DFT results

Al2Mo3Si4 (C2) | DFT-PBEsol | λ 0.430 | electron mean free path (EMFP) at 300 K 4.685 nm